Relaxed structures from a DFT study of As on Ga's site at the P core of the 90° Shockley partial in GaP (F-43m)

They can include metastable forms and reference structures, such as a clean host or a free molecule. Learned potentials proposed many of the starting structures, and made any amorphous part.

The defect in the dipole's cell (AsGa287P288, charge -2), relaxed in r2SCAN:
576
Lattice="18.8726 -18.9398 0.0166 21.1277 18.9398 -0.0294 0 0 15.4207" pbc="T T T"
Ga 21.861 -15.38 0.048
P 15.076 -13.017 0.049
P 21.756 -13.018 0.028
Ga 17.306 -12.226 0.041
Ga 23.95 -12.196 0.008
P 10.564 -9.88 0.047
P 17.275 -9.858 0.025
Ga 12.801 -9.061 0.024
Ga 19.505 -9.072 0.014
P 19.538 -6.707 0.003
Ga 8.267 -5.883 0.035
Ga 15.096 -5.902 0.009
P 34.793 -3.598 0.013
P 8.18 -3.521 0.036
P 15.222 -3.54 -0.002
Ga 34.405 0.322 0.023
P 34.089 2.7 0.043
P 7.345 2.772 0.001
Ga 29.441 3.447 0.026
Ga 36.304 3.556 0.044
P 29.441 5.845 0.017
P 16.077 5.963 -0.012
Ga 18.28 6.742 -0.014
Ga 24.931 6.698 -0.012
Ga 31.693 6.654 0.033
P 18.291 9.095 -0.005
P 24.958 9.067 0
Ga 13.877 9.828 -0.004
Ga 20.504 9.878 -0.002
Ga 27.196 9.858 0.012
P 13.841 12.168 0.02
P 20.462 12.236 0.012
P 27.167 12.229 0.01
Ga 16.027 12.995 -0.006
Ga 22.679 13.019 0.011
P 22.574 15.378 0.025
Ga 18.094 16.167 0.029
P 19.662 -16.178 0.066
Ga 30.571 -2.947 0.083
Ga 3.663 -2.76 0.052
P 3.34 -0.404 0.127
P 36.675 -0.413 0.094
Ga 1.105 0.4 0.105
Ga 7.606 0.388 0.07
Ga 13.393 0.593 0.232
P 31.055 -0.673 0.44
Ga 11.173 0.587 1.302
P 32.92 -0.495 1.674
P 11.773 -3.432 1.801
P 27.605 -0.475 1.772
Ga 23.407 0.402 1.82
P 10.564 2.832 1.831
P 25.048 -12.986 1.921
P 20.61 -9.867 1.939
P 27.217 -9.868 1.902
Ga 22.824 -9.074 1.928
Ga 29.438 -9.144 1.905
P 29.418 -6.818 1.896
P 16.189 -6.701 1.949
P 22.844 -6.717 1.916
Ga 18.435 -5.915 1.932
Ga 25.061 -5.945 1.9
Ga 11.71 -5.819 1.89
P 25.138 -3.586 1.882
P 18.562 -3.548 1.928
Ga 27.352 -2.835 1.869
Ga 33.642 -2.76 1.891
Ga 14.122 -2.696 1.906
Ga 20.81 -2.747 1.901
P 21.137 -0.392 1.883
Ga 16.834 0.404 1.941
P 17.047 2.769 1.915
P 23.701 2.757 1.882
Ga 25.99 3.506 1.88
Ga 6.254 3.608 1.909
Ga 19.26 3.569 1.911
Ga 12.725 3.676 1.894
P 19.361 5.932 1.915
P 26.061 5.887 1.906
P 12.771 6.002 1.912
Ga 8.375 6.737 1.871
Ga 14.985 6.732 1.916
Ga 21.585 6.721 1.915
Ga 28.318 6.665 1.944
P 14.985 9.073 1.923
P 21.613 9.085 1.926
P 28.338 9.059 1.938
Ga 17.182 9.878 1.924
Ga 23.842 9.871 1.929
P 17.134 12.233 1.928
P 23.813 12.237 1.94
Ga 19.335 13.023 1.939
Ga 26.043 13.039 1.944
Ga 21.422 16.171 1.949
P 16.338 -16.169 1.994
Ga 18.555 -15.373 1.988
P 18.434 -13.014 1.967
Ga 13.912 -12.276 1.978
Ga 20.65 -12.228 1.954
P 13.908 -9.881 1.959
Ga 16.151 -9.076 1.955
Ga 9.444 -9.038 1.969
P 9.452 -6.639 1.957
Ga 31.611 -6.047 1.983
P 31.54 -3.725 2.047
P 4.833 -3.535 1.983
Ga 7.065 -2.69 2.005
P 14.639 -0.381 1.975
Ga 4.48 0.405 2.029
Ga 37.76 0.412 1.995
P 30.487 2.608 2.001
P 4.087 2.76 1.957
Ga 32.851 3.333 1.969
P 32.807 5.778 1.965
P 19.222 15.383 1.954
P 21.121 18.533 1.977
P 6.761 -0.332 2.128
Ga 29.793 0.306 2.143
P 11.323 -0.35 3.529
Ga 26.588 0.358 3.699
Ga 26.116 -9.116 3.834
P 26.107 -6.779 3.828
P 12.812 -6.638 3.849
Ga 28.328 -6.093 3.821
Ga 21.761 -5.919 3.841
P 28.31 -3.778 3.782
P 21.873 -3.558 3.828
P 34.784 -3.514 3.836
Ga 24.098 -2.771 3.808
Ga 10.759 -2.644 3.781
P 24.372 -0.414 3.788
As 34.495 0.295 3.814
Ga 20.08 0.408 3.843
P 27.076 2.697 3.831
P 13.751 2.769 3.809
P 20.352 2.767 3.832
Ga 15.957 3.557 3.838
Ga 22.599 3.556 3.819
Ga 9.491 3.657 3.777
P 16.049 5.919 3.844
P 22.7 5.925 3.834
P 9.477 5.995 3.792
Ga 18.257 6.718 3.842
Ga 24.946 6.705 3.835
Ga 11.681 6.752 3.837
P 11.671 9.084 3.833
P 18.278 9.079 3.849
P 24.98 9.083 3.85
Ga 16.025 13.049 3.844
P 19.661 -16.174 3.918
Ga 21.866 -15.381 3.902
P 15.077 -13.038 3.906
P 21.752 -13.023 3.882
Ga 17.309 -12.236 3.894
Ga 23.955 -12.232 3.863
P 10.562 -9.88 3.89
P 17.276 -9.869 3.878
P 23.907 -9.881 3.853
Ga 19.505 -9.079 3.866
Ga 12.793 -9.034 3.875
P 19.537 -6.716 3.855
Ga 15.077 -5.875 3.874
Ga 8.341 -5.78 3.891
P 15.176 -3.503 3.876
P 8.364 -3.366 3.897
Ga 3.636 -2.767 3.899
Ga 17.466 -2.736 3.855
P 3.315 -0.406 3.905
P 17.825 -0.387 3.901
Ga 1.085 0.404 3.912
Ga 13.533 0.39 3.885
P 34.12 2.681 3.936
P 7.296 2.885 3.856
Ga 29.408 3.457 3.913
Ga 36.353 3.537 3.903
P 29.429 5.85 3.891
Ga 31.687 6.656 3.873
Ga 13.889 9.829 3.855
Ga 20.492 9.869 3.853
Ga 27.223 9.892 3.862
P 13.863 12.162 3.875
P 20.45 12.229 3.865
P 27.223 12.283 3.864
Ga 22.666 13.014 3.865
P 22.553 15.373 3.876
Ga 18.108 16.182 3.889
Ga 30.439 -2.931 3.975
P 36.811 -0.363 4.014
Ga 7.747 0.58 4.123
P 29.871 -0.618 4.378
Ga 9.964 0.578 5.179
P 27.841 -0.625 5.42
P 25.117 -3.609 5.736
Ga 27.334 -2.925 5.696
Ga 23.372 0.411 5.736
P 10.536 2.825 5.688
Ga 25.96 3.536 5.741
Ga 12.735 3.585 5.745
Ga 8.38 6.733 5.734
P 18.433 -13.011 5.827
P 25.048 -12.984 5.803
Ga 13.953 -12.223 5.83
Ga 20.65 -12.228 5.811
P 20.606 -9.868 5.797
P 27.223 -9.865 5.761
P 13.927 -9.847 5.801
Ga 16.166 -9.063 5.804
Ga 22.819 -9.078 5.779
Ga 29.439 -9.113 5.776
Ga 9.445 -9.044 5.818
P 29.425 -6.783 5.77
P 16.202 -6.697 5.789
P 22.836 -6.723 5.769
P 9.452 -6.645 5.816
Ga 25.054 -5.963 5.756
Ga 31.631 -6.016 5.81
Ga 18.445 -5.914 5.783
Ga 11.706 -5.822 5.795
P 31.585 -3.687 5.845
P 4.807 -3.56 5.815
P 18.571 -3.553 5.771
P 11.761 -3.429 5.79
Ga 20.817 -2.752 5.761
Ga 33.709 -2.761 5.795
Ga 7.025 -2.703 5.806
Ga 14.081 -2.675 5.825
P 21.141 -0.399 5.764
P 33.447 -0.372 5.806
Ga 16.683 0.41 5.823
P 30.677 2.735 5.843
P 4.078 2.764 5.817
P 17.027 2.765 5.77
P 23.686 2.764 5.753
Ga 6.255 3.608 5.805
Ga 19.255 3.557 5.758
P 12.761 5.94 5.752
P 19.358 5.924 5.765
P 26.051 5.907 5.769
P 32.854 5.896 5.804
Ga 14.968 6.716 5.772
Ga 21.584 6.711 5.763
Ga 28.309 6.683 5.806
P 14.977 9.065 5.785
P 21.611 9.076 5.775
P 28.334 9.07 5.796
Ga 17.173 9.884 5.77
Ga 23.84 9.858 5.778
P 17.126 12.246 5.775
P 23.805 12.223 5.787
Ga 19.334 13.026 5.793
Ga 26.032 13.021 5.786
P 19.226 15.386 5.813
Ga 21.43 16.177 5.811
P 21.203 18.546 5.847
P 16.341 -16.161 5.883
Ga 18.557 -15.37 5.852
P 6.498 -0.386 5.877
P 14.388 -0.322 5.941
Ga 4.312 0.395 5.859
Ga 37.849 0.434 5.942
Ga 32.933 3.52 5.869
Ga 31.146 0.425 6.009
P 9.805 -0.376 7.384
Ga 26.872 0.359 7.503
Ga 10.405 -2.67 7.631
P 24.54 -0.41 7.587
P 27.124 2.716 7.635
Ga 9.504 3.63 7.63
P 21.756 -13.018 7.739
Ga 23.949 -12.198 7.719
P 17.278 -9.854 7.737
P 23.912 -9.854 7.708
Ga 12.803 -9.057 7.733
Ga 19.507 -9.07 7.725
Ga 26.125 -9.093 7.689
P 26.125 -6.753 7.685
P 12.84 -6.676 7.703
P 19.539 -6.705 7.715
Ga 28.335 -6.01 7.692
Ga 8.267 -5.883 7.744
Ga 15.097 -5.901 7.719
Ga 21.767 -5.914 7.7
P 28.357 -3.681 7.655
P 34.788 -3.559 7.737
P 8.18 -3.521 7.745
P 15.223 -3.539 7.708
P 21.888 -3.549 7.688
Ga 17.491 -2.752 7.703
Ga 24.122 -2.755 7.665
P 17.831 -0.402 7.7
Ga 20.061 0.41 7.677
P 7.346 2.774 7.712
P 20.339 2.767 7.689
P 13.822 2.892 7.698
Ga 16.011 3.62 7.697
Ga 22.585 3.562 7.68
P 22.688 5.925 7.695
P 29.44 5.853 7.73
P 9.471 5.97 7.657
P 16.078 5.963 7.699
Ga 11.681 6.722 7.676
Ga 18.279 6.746 7.692
Ga 24.933 6.697 7.7
Ga 31.691 6.666 7.741
P 11.673 9.058 7.677
P 18.289 9.102 7.696
P 24.959 9.067 7.71
Ga 13.876 9.847 7.711
Ga 20.504 9.879 7.704
Ga 27.197 9.857 7.725
P 13.839 12.191 7.737
P 20.461 12.237 7.715
P 27.167 12.228 7.721
Ga 16.02 13.028 7.707
Ga 22.679 13.019 7.718
P 22.575 15.377 7.731
Ga 18.098 16.181 7.743
P 19.665 -16.176 7.781
Ga 21.863 -15.379 7.761
P 15.08 -13.009 7.766
Ga 17.309 -12.221 7.756
P 10.564 -9.872 7.75
Ga 30.534 -2.883 7.77
Ga 3.665 -2.761 7.76
P 3.354 -0.403 7.833
P 36.708 -0.399 7.796
Ga 1.126 0.402 7.817
Ga 7.605 0.389 7.781
P 34.089 2.722 7.779
Ga 29.438 3.456 7.756
Ga 36.307 3.565 7.773
Ga 34.431 0.35 7.862
Ga 13.392 0.594 7.941
P 30.937 -0.658 7.989
Ga 11.172 0.587 9.011
P 11.772 -3.431 9.511
P 27.664 -0.475 9.51
Ga 23.415 0.4 9.53
P 10.563 2.832 9.541
P 25.051 -12.983 9.632
P 27.223 -9.861 9.612
Ga 22.825 -9.073 9.639
Ga 29.446 -9.129 9.618
P 29.434 -6.801 9.607
P 22.846 -6.716 9.628
Ga 18.438 -5.911 9.644
Ga 25.063 -5.943 9.611
Ga 11.71 -5.819 9.599
P 25.147 -3.585 9.596
P 18.564 -3.545 9.639
Ga 27.365 -2.831 9.576
Ga 14.122 -2.696 9.616
Ga 20.812 -2.745 9.613
P 21.141 -0.391 9.595
Ga 16.832 0.404 9.65
P 17.047 2.769 9.624
P 23.704 2.756 9.594
Ga 25.995 3.505 9.593
Ga 6.255 3.61 9.62
Ga 19.26 3.571 9.619
Ga 12.725 3.677 9.604
P 19.36 5.934 9.621
P 26.063 5.886 9.618
P 12.771 6.003 9.622
Ga 8.378 6.742 9.582
Ga 14.983 6.735 9.625
Ga 21.584 6.723 9.623
P 14.984 9.076 9.631
P 21.612 9.087 9.633
Ga 17.182 9.879 9.627
Ga 23.842 9.872 9.638
P 17.136 12.23 9.63
P 23.812 12.238 9.649
Ga 19.337 13.02 9.644
P 16.335 -16.172 9.717
Ga 18.545 -15.374 9.703
P 18.436 -13.013 9.679
Ga 13.914 -12.258 9.692
Ga 20.651 -12.227 9.665
P 13.911 -9.868 9.669
P 20.612 -9.865 9.651
Ga 16.154 -9.069 9.666
Ga 9.444 -9.037 9.679
P 16.192 -6.695 9.659
P 9.452 -6.638 9.667
Ga 31.617 -5.974 9.694
P 31.573 -3.642 9.735
P 4.831 -3.535 9.693
Ga 7.063 -2.69 9.716
Ga 33.722 -2.699 9.679
P 14.638 -0.381 9.684
Ga 4.479 0.405 9.744
Ga 37.786 0.401 9.715
P 30.516 2.618 9.711
P 4.088 2.76 9.67
Ga 32.865 3.394 9.707
P 32.804 5.819 9.668
Ga 28.322 6.662 9.663
P 28.339 9.058 9.652
Ga 26.042 13.039 9.654
P 19.23 15.373 9.657
Ga 21.424 16.17 9.656
P 21.144 18.533 9.677
P 33.331 -0.407 9.757
P 6.761 -0.332 9.839
Ga 29.902 0.293 9.816
P 11.321 -0.35 11.239
Ga 26.598 0.362 11.397
Ga 26.117 -9.114 11.543
P 26.111 -6.777 11.538
Ga 28.332 -6.089 11.529
P 28.327 -3.776 11.49
P 21.876 -3.556 11.539
Ga 24.102 -2.77 11.517
Ga 10.758 -2.644 11.492
P 24.38 -0.413 11.499
Ga 20.075 0.411 11.549
Ga 34.562 0.36 11.527
P 27.083 2.697 11.542
P 13.751 2.768 11.519
P 20.35 2.77 11.541
Ga 15.957 3.556 11.546
Ga 22.597 3.559 11.526
Ga 9.491 3.656 11.488
P 22.699 5.927 11.544
P 9.476 5.994 11.503
Ga 18.258 6.716 11.55
Ga 24.946 6.707 11.544
Ga 11.68 6.751 11.548
P 11.67 9.082 11.544
P 19.658 -16.178 11.63
Ga 21.861 -15.383 11.614
P 15.087 -13.014 11.614
P 21.752 -13.024 11.592
Ga 17.312 -12.224 11.604
Ga 23.954 -12.232 11.573
P 10.561 -9.873 11.603
P 17.282 -9.859 11.589
P 23.909 -9.88 11.563
Ga 19.508 -9.074 11.577
Ga 12.793 -9.03 11.587
P 19.541 -6.711 11.566
P 12.812 -6.635 11.56
Ga 15.077 -5.873 11.585
Ga 21.764 -5.916 11.552
Ga 8.34 -5.781 11.603
P 34.826 -3.586 11.573
P 15.175 -3.501 11.586
P 8.363 -3.367 11.609
Ga 3.634 -2.767 11.611
Ga 17.465 -2.734 11.565
P 3.312 -0.407 11.62
P 17.822 -0.385 11.61
Ga 1.076 0.397 11.629
Ga 13.532 0.389 11.595
P 34.104 2.721 11.621
P 7.296 2.884 11.567
Ga 29.427 3.429 11.631
Ga 36.312 3.559 11.607
P 29.436 5.835 11.608
P 16.049 5.918 11.551
Ga 31.686 6.665 11.587
P 18.278 9.076 11.554
P 24.979 9.085 11.56
Ga 13.884 9.834 11.56
Ga 20.492 9.868 11.562
Ga 27.223 9.893 11.574
P 13.861 12.166 11.575
P 20.45 12.227 11.574
P 27.222 12.283 11.575
Ga 16.039 13.01 11.565
Ga 22.665 13.014 11.575
P 22.551 15.373 11.587
Ga 18.127 16.174 11.595
Ga 30.457 -2.923 11.678
P 36.798 -0.406 11.668
Ga 7.744 0.579 11.836
P 29.906 -0.618 12.135
Ga 9.962 0.577 12.89
P 27.849 -0.615 13.128
P 25.125 -3.607 13.445
Ga 27.342 -2.914 13.391
P 33.493 -0.432 13.443
Ga 23.36 0.415 13.433
P 10.535 2.823 13.398
Ga 25.959 3.54 13.443
Ga 8.379 6.731 13.445
P 18.43 -13.017 13.535
P 25.047 -12.985 13.514
Ga 13.949 -12.22 13.534
Ga 20.647 -12.232 13.521
P 20.607 -9.869 13.507
P 27.221 -9.866 13.472
P 13.926 -9.844 13.513
Ga 16.166 -9.062 13.513
Ga 22.82 -9.078 13.489
Ga 29.437 -9.116 13.487
Ga 9.445 -9.047 13.532
P 29.425 -6.785 13.479
P 16.202 -6.695 13.499
P 22.839 -6.722 13.48
P 9.452 -6.646 13.529
Ga 25.057 -5.961 13.464
Ga 31.633 -6.03 13.516
Ga 18.444 -5.913 13.493
Ga 11.706 -5.823 13.507
P 4.805 -3.559 13.527
P 18.57 -3.552 13.481
P 11.76 -3.429 13.501
Ga 20.814 -2.751 13.469
Ga 33.728 -2.793 13.49
Ga 7.023 -2.704 13.518
Ga 14.08 -2.675 13.536
P 21.133 -0.397 13.47
Ga 16.681 0.411 13.533
P 4.077 2.763 13.528
P 17.027 2.765 13.479
P 23.683 2.767 13.46
Ga 32.945 3.529 13.536
Ga 6.254 3.607 13.516
Ga 12.735 3.582 13.455
Ga 19.253 3.558 13.467
P 12.76 5.936 13.461
P 19.357 5.925 13.476
P 26.051 5.91 13.478
P 32.848 5.902 13.52
Ga 14.967 6.712 13.479
Ga 21.583 6.713 13.473
Ga 28.312 6.679 13.512
P 14.977 9.059 13.488
P 21.609 9.077 13.487
P 28.334 9.068 13.506
Ga 17.179 9.862 13.485
Ga 23.839 9.859 13.489
P 17.138 12.213 13.491
P 23.803 12.224 13.498
Ga 19.338 13.017 13.507
Ga 26.03 13.022 13.497
P 19.232 15.373 13.527
Ga 21.428 16.175 13.526
P 16.325 -16.175 13.575
Ga 18.54 -15.38 13.558
P 31.597 -3.702 13.553
P 6.494 -0.387 13.591
Ga 4.306 0.393 13.574
Ga 37.801 0.405 13.602
P 30.702 2.684 13.566
P 21.177 18.542 13.564
P 14.387 -0.322 13.651
Ga 31.287 0.365 13.729
P 9.806 -0.376 15.095
Ga 26.828 0.371 15.188
Ga 10.405 -2.67 15.342
P 24.515 -0.409 15.286
P 27.119 2.72 15.34
Ga 9.504 3.627 15.34
P 23.915 -9.849 15.418
Ga 26.13 -9.087 15.398
P 12.839 -6.679 15.415
P 26.134 -6.741 15.395
Ga 28.348 -5.996 15.398
Ga 21.766 -5.915 15.409
P 21.884 -3.55 15.396
P 28.368 -3.65 15.364
Ga 17.489 -2.752 15.413
Ga 24.117 -2.757 15.368
P 17.828 -0.402 15.41
Ga 20.058 0.411 15.385
P 20.337 2.768 15.399
P 13.822 2.891 15.409
Ga 16.011 3.62 15.408
Ga 22.582 3.563 15.388
P 22.686 5.925 15.405
P 9.47 5.967 15.367
Ga 11.68 6.716 15.386
P 11.67 9.051 15.387
